compound; symmetry; system; functional; remark; result; expt.
HfPb; Cmcm, orthorhombic; -; HSE06; -; "density of electronic states g(E) within roughly 0.4 eV on either side of the Fermi level 0.360 states/eV per atom; highest zone-center phonon frequency of the computed cell 155.8 cm^-1"; -
YScZr6Cu4; I4mm, tetragonal; -; r²SCAN; -; volume 19.9 A^3/atom; -
Sr4Ru2CoNiSi4; Aem2, orthorhombic; -; optPBE-vdW; doubtful: it includes the strain energy of another functional's geometry; ΔEf -0.50 eV/atom; -
BaMnAlIn2; P4/mmm, tetragonal; -; rMS-RPBEl; -; ΔEf -0.08 eV/atom; -
CaVCrB6; Imm2, orthorhombic; +0.8% equibiaxial strain in (001); r²SCAN; -; "distance from V to its farthest first-shell neighbor 2.242 Å; strain perpendicular to the (001) plane -0.416 %"; -
WTiSi2C4; P3m1; P3m1 order with 40% unlike pairs; PET-OMAD-S (machine-learned potential); -; volume 11.6 A^3/atom; -
Fe2PdNi5; Pbam, orthorhombic; -; GGA-PBEsol; -; volume 11.2 A^3/atom; -
KNiSbBr2Cl4; C2, monoclinic; -; PET-OMat-S (machine-learned potential); -; volume 31.2 A^3/atom; -
W3MoSe6Te2; Pmm2, orthorhombic; [010], [001] shear strain component = +6.75%; GW (G₀W₀@PBE); -; calculated minimum direct energy gap 1.304 eV; -
MnRu2Li; R-3m, rhombohedral; at p = 12 GPa; PET-OMat-S (machine-learned potential); -; volume 11.5 A^3/atom; -
CaCuO2; Cmmm, orthorhombic; -; HSE06; -; calculated bandgap energy 0.00 eV; CaCuO2 (P4/mmm): band gap = 1.5 eV
cubic Laves phase ScAl2; -; -; AM05; -; density of electronic states g(E) within roughly 0.2 eV on either side of the Fermi level 0.631 states/eV per atom; -